We ran PBE0 on CdCu₂In₂Se₅ (No. 8) (-1.6% (001) biaxial strain) and found that its theoretical minimum direct energy gap is 1.230 eV.
When Mg₃Te₇Zn₄ (No. 8) is calculated with DFT (LDA), the me* is 0.11 m₀.
When InCuO (P21/m) is calculated with DFT-PBEsol, the volume per atom is 17 Å³/atom.
When Mn3Ge (Pm-3m) is calculated with DFT-PBEsol, the net spin moment is 1.3 Bohr magnetons per atom. Experimentally, Mn3Ge (D0_22, I4/mmm) has a saturation moment per atom of 0.23 μB (298 K, composition Mn3.4Ge).
When MgO₁₆P₄Sn₂Zn (No. 12) (+1.5% (001) biaxial strain) is calculated with DFT-HSE06, the theoretical minimum direct energy gap is 4.822 eV.
We ran DFT-HSE06 on Au6Si (P4/mmm) (remark: doubtful) and found that its DOS within ~0.2 eV of EF is 0.262 states/eV per atom.
When AlNb₆Pb (No. 200) is calculated with SCAN, the DOS within ~0.2 eV of EF is 1.290 states/eV per atom.
We ran rev-vdW-DF2 on Al2Ge2TeSe (P2/m) and found that its mh* (harmonic average over directions) is 0.243 m₀.
When CdMgSe₂ (No. 38) is calculated with DSH, the theoretical minimum direct energy gap is 2.925 eV.
When Cu₂O₃Sr (No. 65) (+1.5% axial strain in the [001] direction) is calculated with MACE-MPA-0 (machine-learned potential), the ΔE vs. the undeformed cell is 0.878 meV/atom and the σ (uniaxial, tension positive) is 1.349 GPa.
When As₂BaSb (No. 12) (at p = 2 GPa) is calculated with DFT-PBEsol, the DOS within ~0.2 eV of EF is 0.156 states/eV per atom.
We ran DFT-PBEsol on MnO₆RuSr₂ (No. 124) (remark: doubtful) and found that its formation energy from the elements is -2.1 eV/atom.